1. tetragonal ZnBeO2 in I-42d, tetragonal: r²SCAN relative energy of the α-NaFeO2-type phase 406 meV atom⁻¹
2. ScSe5 in P21/c: r²SCAN formation energy from the elements -0.7 eV per atom
3. monoclinic CsTe4 in P21/c, monoclinic: diffusion Monte Carlo on cohesion (with LDA's fixed nodes, against r2SCAN+rVV10) DMC correction to the cohesive energy -0.15 eV per atom
4. tetragonal CuAlTe2 in I-42d, tetragonal: G0W0@HSE06 minimum direct gap minus fundamental gap (G0W0 on HSE06) 0.00 eV
5. tetragonal AgCuCdSiS4 in I-4, tetragonal: r²SCAN shear modulus G 23 GPa, tensile modulus 63 GPa
6. (110)-oriented monoclinic SF6 surface in C2/m, monoclinic: r2SCAN+rVV10 γ_surf 0.1 J/m²
7. zinc-blende CdSe in F-43m, (211) surface: r²SCAN γ_surf 0.5 J/m²
8. orthorhombic Ag4Bi2O5 in Pnna, orthorhombic: DD-r2SCANH with spin-orbit coupling computed electronic band gap 3.0 eV